Task: estimate the HISS result for an O vacancy with added 2 H near the interface of SiO2 on Si0.5Ge0.5(001) strained to Si (0.3 Å into the Si0.5Ge0.5 from interface 1) (remark: one site in one model; one charge is only metastable; the same calculation in HSE06 missed its lab check).
Answer: defect transition level (+2/+1) above E_V of Si0.5Ge0.5 -0.06 eV, defect transition level (+2/0) above E_V of Si0.5Ge0.5 -1.20 eV and defect transition level (+1/0) above E_V of Si0.5Ge0.5 -2.33 eV